Al_Si substitution at the CSL Σ5 (310)[001] symmetric tilt boundary in CaF2-structured CoSi2, solute replacing Si at 1.1 Å from the GB plane, coverage of 1 atom per 0.89 nm² by r²SCAN (remark: not checked against measurements) → energy change on moving the solute from a substitutional site in bulk CoSi2 to the segregation site -0.34 eV